Task: estimate the HSE06-D3(BJ)//r2SCAN+rVV10 with a CCSD(T) cluster correction result for the reaction SiH2(g) → SiH2* (addition to dangling bonds; the Si atom bridges the two sites) at the two atoms of the upper terrace's last dimer (bare Si and bare Si) on H-covered Si(001)-(2×1) with rebonded SB step edges, apart from the reacting sites (4.73 nm² surface cell) (remark: not checked against measurements; a structure isn't fully relaxed).
Answer: energy change on going from the separated reactants to the product -3.44 eV

Task: estimate the r2SCAN ΔSCF on r2SCAN+rVV10 geometries result for a surface In atom (bonded to 4 O, and to Cl of the adsorbate; 1.2 Å below the adsorbate-free surface's top heavy atom) beside intact adsorbed ZrCl4 on bare amorphous InGaZnO4 (coverage 0.86 per nm²) (remark: its lab check passed, but had no case like this; one small patch, and a learned potential made the glass).
Answer: binding energy offset of the indium 3d5/2 photoemission peak from the substrate's own peak 0.28 eV, In 3d5/2 core-level shift excluding final-state screening, relative to the same line of the substrate 0.22 eV and final-state term of ΔEB(In 3d5/2) relative to the substrate peak 0.06 eV

Task: estimate the HSE06 on r2SCAN geometries result for an ordered alloy with iron at a site fraction x = 1/8 on the gallium sublattice of GaN (P6₃mc) (wurtzite, charge-neutral Ga₇FeN₈ supercell, space group P3m1, uniaxial tension along [0001], other stress components relaxed) (remark: on a coarse k-mesh that may miss the band edges).
Answer: E_LUMO − E_HOMO at the r²SCAN σ_max (0 in case of carrier doping by the impurity) 1.46 eV

Task: estimate the transition-state theory on ωB97M-V//r2SCAN+rVV10 result for MoO2Cl2 adsorbed on a full inhibitor layer of bis(dimethylamino)dimethylsilane (bound by SiMe2(NMe2)2 + 2 H* → SiC4H13N* + C2H7N; 2.0 per nm²) on amorphous WO₃ slab with a surface OH density of 4.1 per nm², modeling the native oxide on tungsten (1.46 nm² surface unit cell, gas-phase pressure of 10 Pa) (remark: not checked against measurements; one patch of a glass that a learned potential made; other bonds change too; with estimated vibrations).
Answer: log10 θ_mol,eq (fractional, non-reactive) at 400 °C -7.0

Task: estimate the DD-PBE0 on r2SCAN+rVV10 geometries result for CaTiO₃ perovskite ((111) thin film at a biaxial misfit strain of 0%, Pnma symmetry) (remark: not checked against measurements; its symmetry isn't settled).
Answer: calculated bandgap energy 3.83 eV

Q: What does harmonic transition-state theory on RPBE//rev-vdW-DF2 give for the elementary step CCHCHCHC* + * → CCHCCHC* + H* on Co(0001)?
A: The log10 k_fwd (s⁻¹) at 200 °C is -2.0, the log10 k_fwd (s⁻¹) at 300 °C is 0.6, the log10 k_fwd (s⁻¹) at 400 °C is 2.4 and the 300 °C reverse rate constant per site at unit coverages, log10(k/s⁻¹) is 8.6.

Task: estimate the scalar-relativistic Hartree-Fock result for an isolated pair of neutral Ge and Pt atoms (lowest electronic state found, head-on collision, by centre-of-mass energy) (remark: not checked against measurements; lacks spin-orbit coupling, which matters here).
Answer: internuclear separation at closest approach for E = 1 eV 1.848 angstrom, internuclear separation at closest approach for E = 3 eV 1.757 angstrom, internuclear separation at closest approach for E = 10 eV 1.594 angstrom, internuclear separation at closest approach for E = 30 eV 1.396 angstrom, internuclear separation at closest approach for E = 100 eV 1.148 angstrom and internuclear separation at closest approach for E = 300 eV 0.910 angstrom

Task: estimate the RPBE+D4 result for P substituting for Sc at the coincidence interface of Al3Sc(111) with two sheets of graphene (area per solute 0.87 nm², commensurate at 3:16 surface cells, twist angle of 30°, in-plane strains of 1.8% and 1.8% in the graphene) (remark: not checked against measurements; an idealized interface, with no sites tried inside the graphene; the solute relaxes over 1 Å off that site).
Answer: segregation energy at the most stable site, relative to a substitutional site in bulk Al₃Sc (negative = favorable segregation) -1.29 eV

Q: What does r2SCAN+rVV10 give for Pbcn Hf₀.₅Zr₀.₅O₂ with Sn on 6.25% of the cation sublattice and 1.56% of the O sublattice vacant, uncompensated (fully relaxed, single Hf₁₅Zr₁₅Sn₂O₆₃ SQS)?
A: The average AIM (Bader) charge of Sn is 2.04 e, the average AIM (Bader) charge of Hf is 2.73 e, the average AIM (Bader) charge of Zr is 2.70 e and the average AIM (Bader) charge of O is -1.36 e.

Task: estimate the binary-encounter-Bethe (BEB) theory on Hartree-Fock orbitals with an ωB97M-V threshold result for gaseous Ti(OMe)4 (name: tetramethoxotitanium) (remark: not checked against measurements; Hartree-Fock's electronic state may differ from DFT's).
Answer: maximum total EI cross section 20.3 Å² and electron ionization (EI) cross-section peak energy 86 eV

Q: What does r2SCAN with HSE06 band edges give for a Ru-for-Zr substitution (Ru(Zr)) in ZrO₂ (Pca2₁)?
A: The zero-phonon energy for hole capture at a centre of charge -1 is 2.86 eV, the Franck-Condon shift dFC for capture of a hole by a center of charge -1 is 0.83 eV, the average phonon energy ⟨ħω⟩ for hole trapping at a defect of charge -1 is 64 meV, the lower bound on the Huang–Rhys factor S for hole capture in charge state -1 is 12.9, the classical barrier height Eb for nonradiative h⁺ capture at q = -1 is 1.25 eV and the 300 K emission peak width (FWHM) for capture of a VBM hole by the -1 charge state is 0.59 eV.

Task: estimate the ωB97M(2)//PBE0-D3(BJ) result for the gas-phase reaction SeH(NHMe) → Se + MeNH2 (remark: not checked against measurements; the products need a change of spin).
Answer: ΔH^‡(298 K), single step 147.8 kJ/mol

Task: estimate the scalar-relativistic PBE0 result for the Li + Mo system (two neutral atoms in free space) (pair energy minus the sum of the isolated-atom energies, lowest state found) (remark: not checked against measurements).
Answer: interaction potential at an internuclear distance of 0.35 Å 790.8 eV, interaction potential at an internuclear distance of 0.4 Å 563.7 eV, interaction potential at an internuclear distance of 0.45 Å 408.4 eV, interaction potential at an internuclear distance of 0.5 Å 301.5 eV, interaction potential at an internuclear distance of 0.6 Å 173.3 eV and interaction potential at an internuclear distance of 0.7 Å 105.8 eV

Q: What does optB88-vdW//rev-vdW-DF2 give for CO₂ on Si-terminated tetragonal MoSi₂(112) with 7.3 preadsorbed O atoms per nm² (surface cell area 1.24 nm²) (remark: the same calculation in rev-vdW-DF2 missed its lab check on clean surfaces; the surface itself rearranges; the layer rearranges into a lower form than its reference; the layer has a lower arrangement that the search missed; may include a further rebuilding of the surface)?
A: The chemisorption or physisorption energy (negative if bound) is -1.89 eV and the E_ads − E_ads(clean surface), positive if weaker is -1.06 eV.

Q: What does r2SCAN meta-GGA give for Al (Fm-3m) (uniaxial tension along [111] superimposed on a constant hydrostatic pressure of 4 GPa, other stress components relaxed, stress and strain relative to the hydrostatic state)?
A: The smallest Christoffel matrix eigenvalue ρv² over all directions at 12.5% tensile strain is 15.3 GPa and the smallest Christoffel matrix eigenvalue ρv² over all directions at 15% tensile strain is 10.3 GPa.

Q: What does r2SCAN on PBEsol geometries give for substitutional Zn on the W site at an edge dislocation with a ⟨100⟩ Burgers vector in W (Im-3m) (dislocation with b = ⟨100⟩ lying along ⟨011⟩ in the (011) slip plane, defect–image distance 8.9 Å along the line) (remark: this method missed its lab check)?
A: The segregation energy to the dislocation, sign chosen so that positive means attraction is 1.78 eV.